[PBEsol] MoW₂Ta₂ [No. 166] (remark: without LO-TO splitting): top optical phonon = 227 cm⁻¹
[PBEsol] Ga₂In₂Mg [No. 127] (remark: without LO-TO splitting): top optical phonon = 213 cm⁻¹
[PET-OMat-S (machine-learned potential)] In₂AuPd₈ [No. 71] (remark: without LO-TO splitting): top optical phonon = 197 cm⁻¹
[MACE-MPA-0 (machine-learned potential)] GaRh₂CaGe [No. 107] (remark: without LO-TO splitting): top optical phonon = 223 cm⁻¹
[PBEsol] Sn₂CaSe₃ [No. 12] (remark: doubtful: it relaxed to a cell whose proportions differ from the given one's by over 8%; without LO-TO splitting): top optical phonon = 187 cm⁻¹
[PBEsol] BiHgCsF₆ [No. 149] (remark: without LO-TO splitting): top optical phonon = 406 cm⁻¹
[PET-OMat-S (machine-learned potential)] MnTi₄Se₈ [No. 216] (remark: without LO-TO splitting): top optical phonon = 279 cm⁻¹
[PBEsol] ordered Mg₁.₅Zn₀.₅In [No. 123] (remark: without LO-TO splitting): top optical phonon = 209 cm⁻¹
[PET-MAD-S 1.6 (machine-learned potential)] CsInBiH [P3m1] (remark: without LO-TO splitting): top optical phonon = 1473 cm⁻¹
[PBEsol] ordered Hf₀.₅Ti₀.₅S₂ [No. 4] (remark: without LO-TO splitting): top optical phonon = 405 cm⁻¹
[PBEsol] AlRhRuTi [No. 216] (remark: without LO-TO splitting): top optical phonon = 324 cm⁻¹
[PBEsol] MoWLa₂C₃ [No. 8] (remark: without LO-TO splitting): top optical phonon = 679 cm⁻¹
[PBEsol] Ta₃Hf₂ [No. 12] (remark: without LO-TO splitting): top optical phonon = 141 cm⁻¹
[PET-OMat-S+D3(BJ) (machine-learned potential)] Rb2AgRhCl6 [P-3m1] (remark: without LO-TO splitting): top optical phonon = 307 cm⁻¹
[PBEsol] Cu₄Ni₄Pt [No. 139] (remark: without LO-TO splitting): top optical phonon = 263 cm⁻¹
[PET-OMat-S (machine-learned potential)] CuTiHf [No. 107] (remark: without LO-TO splitting): top optical phonon = 241 cm⁻¹
[PBEsol] Mg2PdAu6 [C2/m] (remark: without LO-TO splitting): top optical phonon = 275 cm⁻¹
[PET-OMAD-S (machine-learned potential)] CdSbP [No. 5] (remark: without LO-TO splitting): top optical phonon = 424 cm⁻¹
[PBEsol] AlPt₂Mg [No. 139] (remark: without LO-TO splitting): top optical phonon = 351 cm⁻¹
[PBEsol] MgRb₂Cl₂I₂ [No. 139] (remark: without LO-TO splitting): top optical phonon = 220 cm⁻¹
[PET-MAD-S 1.6 (machine-learned potential)] Ir₈Mo [No. 139] (remark: without LO-TO splitting): top optical phonon = 217 cm⁻¹
[EAM (force field)] Al₃Cu₄W [No. 123] (remark: doubtful: it relaxed to a cell whose proportions differ from the given one's by over 8%; without LO-TO splitting): top optical phonon = 276 cm⁻¹
[PBEsol] InSc₂Se [No. 166] (remark: without LO-TO splitting): top optical phonon = 278 cm⁻¹
[MACE-MPA-0 (machine-learned potential)] InGaTe [P3m1] (remark: without LO-TO splitting): top optical phonon = 122 cm⁻¹
[PBEsol] In₂MgPo₄ [No. 121] (remark: without LO-TO splitting): top optical phonon = 235 cm⁻¹
[PBEsol] Pd5Au2Zn2 [C2/m] (remark: without LO-TO splitting): top optical phonon = 216 cm⁻¹
[PBEsol] Hf3RhCu2 [P4/mmm] (remark: without LO-TO splitting): top optical phonon = 153 cm⁻¹
[PET-OMat-S (machine-learned potential)] Sn₂Co₄YGe₄ [No. 121] (remark: without LO-TO splitting): top optical phonon = 308 cm⁻¹
[PET-OMat-S (machine-learned potential)] Y3CoTe [P21/m] (remark: without LO-TO splitting): top optical phonon = 177 cm⁻¹
[PBEsol] YTi2Ru3 [P4/mmm] (remark: without LO-TO splitting): top optical phonon = 350 cm⁻¹
[PBEsol] InTi₅ [No. 65] (remark: without LO-TO splitting): top optical phonon = 258 cm⁻¹
[rVV10] HfScTe₄ [No. 10] (remark: without LO-TO splitting): top optical phonon = 216 cm⁻¹